## monoclinic Cd<sub>2</sub>Zn<sub>2</sub>TeS<sub>3</sub> in Cm
Stillinger-Weber (force field) results
bulk modulus: 69 GPa

## ZnInGa in C2/m, (001) surface, 6.0 Å film
HSE03+SOC results
calculated band gap: 0.0 eV

## tetragonal GaMoO<sub>4</sub>F in P4/nmm
SevenNet-l3i5+D3(BJ) (machine-learned potential) results
shear modulus (Hill average): 41.92 GPa
Young's modulus (Hill average): 109.5 GPa
elastic constant C11: 191.8 GPa
elastic constant C12: 71.94 GPa
elastic constant C13: 54.25 GPa
elastic constant C33: 126.1 GPa

## rhombohedral La<sub>4</sub>N<sub>2</sub>O in R-3m
DFT-PBEsol results
volume: 20 Å³/atom